Calculated properties

At the HISS level, interstitial O near the interface of amorphous HfO2 on amorphous In3GaZn2O8 (4.3 Å into the amorphous In3GaZn2O8 from interface 2, bonded to 2 In + 2 Zn at charge +2, bonded to 3 In + 1 Zn at charge -2) (remark: one site in one model; the defect moves or rebonds away from this site; its depth differs with its charge; the same calculation in HSE06 missed its lab check) shows a thermodynamic charge-state transition energy (+2/+1) measured from the valence band top of amorphous In₃GaZn₂O₈ of 1.00 eV.

At the r2SCAN meta-GGA level, an interstitial fluorine atom (Fᵢ) in Nb₂N in P3̄1m, No. 162 (most stable position, F coordination: 4 Nb + 3 N) shows a d_min(F-Nb) of 2.06 angstrom, a d_min(F-N) of 2.29 angstrom and a d(F–nearest ideal Nb site) of 1.57 angstrom.

According to r2SCAN meta-GGA, an In atom (bonded to 5 O; 3.90 Å from the defect) at an O vacancy holding two H (charge 0; as one H on metal and a hydroxyl; the missing O was bonded to 2 In and 1 Ga; nearest metals Ga at 1.9 Å, In at 2.3 Å, In at 2.5 Å, Zn at 3.2 Å and Zn at 3.8 Å) in amorphous phase of In-Ga-Zn-O with 5:1:6 cation stoichiometry (remark: not checked against measurements; a learned potential made the glass; it may ionize in a larger cell; with the core hole its sign may differ) has an initial-state contribution to the In 1s binding energy shift from the average over In atoms in the defect-free film of 0.26 eV and a defect-induced initial-state shift in the In 1s binding energy of the same atom of -0.04 eV.

According to r2SCAN meta-GGA, an O atom (bonded to 1 In and 2 Zn; to 1 In and 3 Zn without the defect; 3.05 Å from the defect) at an O vacancy (charge 0; the missing O was bonded to 1 In and 3 Zn; nearest metals Zn at 1.5 Å, Zn at 1.5 Å, In at 2.1 Å, Zn at 2.5 Å and Zn at 3.0 Å) in amorphous In-Zn oxide (In:Zn = 1:3) (remark: not checked against measurements; a learned potential made the glass; it may ionize in a larger cell; with the core hole its sign may differ) has an initial-state contribution to the O 1s binding energy shift from the average over O atoms in the defect-free film of -0.17 eV and a defect-induced initial-state shift in the O 1s binding energy of the same atom of 0.08 eV.

At the LC-ωPBE-D3(BJ)/SMD//B3LYP-D4 level, the aqueous cleavage of the Hf-N bond of HfF3-NH2 (a cluster model of the oxidised surface of a nitride of Hf) by OH⁻ (3 further explicit waters, etchant at 1 mol/L, hydrolysis) (remark: this method missed its lab check; the metal has fewer neighbors than in many solids, so may react far more easily than its film; the metal may hold too few waters; ωB97M-V's barriers on metals are below measured ones) shows a Gibbs free energy of activation ΔG‡ at 25 °C for the greatest climb from the reactants or any previously reached minimum of 56.3 kJ mol⁻¹ and a common logarithm of the transition-state theory (TST) rate per bond per second in 1 molar etchant at 25 °C of 2.9.

At the r2SCAN meta-GGA level, a silicon-for-hafnium substitution next to a silicon-for-hafnium substitution (Si(Hf)–Si(Hf)) in HfO₂ in Pca2₁, No. 29 (charge -2, C1 symmetry, local vibrational mode: the 4th highest of 7) shows a modal KE fraction (O neighbour, 1.67 Å from defect Si) of 0.30, a proportion of the vibrational mode's kinetic energy carried by the defect Si with the larger separation from its closest O of 0.21, a modal KE fraction (O neighbour, 1.66 Å from defect Si) of 0.20, a fractional contribution to the mode's kinetic energy from the defect silicon atom whose nearest oxygen neighbour is closer of 0.08 and a modal KE fraction (O neighbour, 1.63 Å from defect Si) of 0.07.

At the binary-encounter-Bethe (BEB) theory on G0W0 levels//ωB97X-D3(BJ) level, gaseous V(OMe)3 (name: trimethoxovanadium) (remark: not checked against measurements) shows a total electron impact ionisation cross-section at 8 eV of 0.00623 Å², a total electron impact ionisation cross-section at 10 eV of 0.189 Å², a total electron impact ionisation cross-section at 12 eV of 0.976 Å², a total electron impact ionisation cross-section at 15 eV of 2.63 Å², a total electron impact ionisation cross-section at 20 eV of 6.55 Å² and a total electron impact ionisation cross-section at 30 eV of 12.3 Å².

At the r²SCAN+rVV10 level, S on O's site near the interface of amorphous HfO2 on monolayer MoS2 (1.4 Å into the amorphous HfO2 from interface 2, at a site bonded to 3 Hf) (remark: one site in one model; includes a wider rearrangement of the stack; the same calculation in HSE06 missed its lab check) shows a defect level (+2/0) above the valence band edge of monolayer MoS₂ of 1.25 eV.

According to r2SCAN meta-GGA, an In atom (bonded to 5 O; 3.37 Å from the defect) at interstitial H (charge -1; as H on metal; nearest metals In at 1.9 Å, Ga at 1.9 Å, Zn at 2.6 Å, Ga at 2.8 Å and Zn at 3.1 Å) in amorphous phase of In-Ga-Zn-O with 1:4:1 cation stoichiometry (remark: not checked against measurements; a learned potential made the glass; usually not the lowest form at this charge; includes a lasting rearrangement of the glass; without the cell's charged background, about 0.2 eV higher per unit of positive charge; with the core hole its sign may differ) has an initial-state contribution to the In 1s binding energy shift from the average over In atoms in the defect-free film of -0.25 eV and a defect-induced initial-state shift in the In 1s binding energy of the same atom of 0.08 eV.

According to r²SCAN+rVV10, the etch step (*N)SiF3 + H2O(g) → *NH + SiF3(OH)(g) (H2O breaking the last Si-N back bond; once the site has reacted with 2 HF; the site also has a dative bond to *NH2) on β-Si3N4(10-10) with 4.5 NH2 and 4.5 NH per nm² (1.32 nm² cell) has a Si-O distance at the transition state (a bond that the reaction forms) of 1.82 Å, a N-H distance at the transition state (a bond that the reaction forms) of 1.52 Å, a scissile O–H bond length in the transition structure of 1.09 angstrom, a Si-N bond length at the saddle point, shorter of two broken bonds of 1.88 angstrom, a Si···N distance in the TS, longer of the two bonds that break of 2.53 angstrom and a TS imag. freq. (lower limit) of 506 cm^-1.

According to rev-vdW-DF2, the elementary step CH₃CH₂I* → CH₃CHI* + H* on N(CH₃)₂-covered Mo(110) with 4.5 preadsorbed N(CH₃)₂ per nm² (1.12 nm² of surface per periodic cell) (remark: this method missed its lab check on clean surfaces' barriers; the layer rearranges into a higher form than its reference, and a lower one may exist; the clean surface's value is doubtful; a reactant or product has no intact minimum; further bonds break past the saddle) has a transition-state destabilization relative to the clean surface, both energies referenced to the gas (positive = less stable) of 2.34 eV.

At the B2GP-PLYP-D3(BJ)//ωB97X-D3(BJ) level, the gas-phase dissociative ionization e⁻ + Sc(NMe2)2(OH) → Sc(NMe2)(OH) + NMe2⁺ (rearranged) + 2 e⁻ (remark: not checked against measurements) shows a thermochemical threshold E_th(0 K) of 9.51 eV.